Calculated properties

| Compound | Space group | Case | Theory | Remark | Result |
|---|---|---|---|---|---|
| TiNbIr3 | I4mm, #107 | - | r2SCAN | - | density 15.68 g/cm³; energy above competing phases 204 meV/atom; cohesive energy 7.06 eV/atom; states at Fermi level 0.52 per eV per atom |
| TiWC2 | R3m, #160 | - | PBEsol | - | shear modulus 233 GPa; Young's modulus 567 GPa |
| NaPb2BiSe2S2 | R-3m | - | r2SCAN+rVV10 | - | bulk modulus 44 GPa |
| Cu17Au5Tl2 | I4/mmm, #139 | - | r2SCAN | - | magnetic moment 0.00 μB/atom |
| YNi6Ge6 | P6/mmm, #191 | - | r2SCAN | - | magnetic moment 0.00 μB/atom |
| Y5Ge3 | P6_3/mcm, #193 | - | r2SCAN+rVV10 | - | bulk modulus 76 GPa |
| Y2Se3 | Immm | - | G0W0 with spin-orbit coupling | - | calculated band gap 2.52 eV |
| Ta2O5 | Fm-3m | - | derived from HSE06, and from the study of self-trapping (r2SCAN, with the carrier's self-interaction removed), with any spin-orbit correction | - | calculated band gap, with any spin-orbit shift, less the depth of the self-trapped electron's level 3.98 eV |
| Sr2Ca3V3O13 | P1, #1 | - | derived from HSE06, and from the study of self-trapping (r2SCAN+rVV10, with the carrier's self-interaction removed) | - | calculated band gap less the depth of the self-trapped hole's level 1.50 eV |
| (331)-oriented Co2HfGe surface | Fm-3m, #225 | - | r2SCAN | - | surface energy 2.27 J/m2 |
| ordered ZrGe0.125Si0.875 | Cm, #8 | - | r2SCAN | - | lowest plasma frequency of any direction 2.70 eV; highest plasma frequency of any direction 2.76 eV; plasma frequency along a 2.74 eV; plasma frequency along b 2.74 eV; plasma frequency along c 2.72 eV; root-mean-square Fermi velocity 4.89 10⁵ m/s |
| (100)-oriented ordered Ba0.5Sr1.5Ge surface | P2_1/m, #11 | - | r2SCAN | on (100), with the saddle 0.14 eV below the gas | barrier to splitting gaseous NH3 in r2SCAN 0.00 eV |
| ZrMoCo2Si2 | Pmn21 | - | RPBE | −1.81 eV and −1.50 eV on other faces | adsorption energy of N by RPBE -1.14 eV |
| Cs2MgIr8Al5Ge2 | I4/mmm | - | r2SCAN+rVV10 | - | volume 17.9 Å³/atom |
| Fe9Ni16Hg4Bi | P4/mmm, #123 | - | r2SCAN | the magnetic order is undecided | largest atomic moment 3.18 μB; magnetisation 1.03 T; size of the spin polarisation at Fermi level 48 %; lead of parallel spins over the best other order 0.0 meV per magnetic atom |
| Sc2TeS2 | R-3m, #166 | - | r2SCAN | - | shear modulus 15 GPa; Young's modulus 37 GPa |
| Ag7Hg2 | P-3m1, #164 | - | r2SCAN | - | formation energy 0.04 eV/atom |
| (010)-oriented Al5As3S3 surface | Pna2_1, #33 | - | r2SCAN+rVV10 | - | surface energy 0.71 J/m2 |
| Hf3In2N2 | P-3m1, #164 | - | r2SCAN | - | volume 16.5 Å³/atom |
| (001)-oriented K2Ag2PdTe3 surface | P4/nmm, #129 | - | RPBE | - | adsorption energy of whole O2 in RPBE -0.46 eV |
| HgP2 | P6_3/mmc, #194 | - | vdW-DF-cx | - | calculated band gap 0.19 eV |
| GaSn3 | I-42d, #122 | - | r2SCAN+rVV10 | - | volume 25.5 Å³/atom |
| ScBS3 | R-3, #148 | - | r2SCAN | - | formation energy -1.22 eV/atom |
| TeO3 | Cmcm, #63 | - | r2SCAN for the defects, against the other code's G0W0 band edges | - | p-type doping limit above G0W0's valence-band top 1.62 eV; n-type doping limit below G0W0's conduction-band bottom -1.97 eV |
| K2MgTe2 | Ibam, #72 | Na replacing Mg (NaMg) | the study of a defect (r2SCAN, against HSE06's band edges, with one trapped carrier's self-interaction removed) | - | dopant's formation energy in mid-gap 0.00 eV |
| (131)-oriented HfZr4N6 surface | C2/m, #12 | - | r2SCAN | - | work function 2.55 eV |
| ZnIn2As2Te | P3m1, #156 | - | r2SCAN+rVV10 | - | formation energy -0.41 eV/atom |
| (111)-oriented MgAl4SiAs6 surface | P-42_1m, #113 | - | r2SCAN | may be polar | surface energy 1.01 J/m2 |
| LiAl3As2S2 | Pmc2_1, #26 | - | r2SCAN+rVV10 | - | bulk modulus 59 GPa |
| (11-22)-oriented Nb5Ge3B surface | P6_3/mcm, #193 | - | r2SCAN | - | surface energy 2.15 J/m2 |
| (10-11)-oriented Th2Rh12As7 surface | P-3, #147 | - | r2SCAN | - | work function 3.91 eV |
| NaPr9Si6O24S2 | P3, #143 | - | r2SCAN | - | density 5.40 g/cm³; energy above competing phases -14 meV/atom |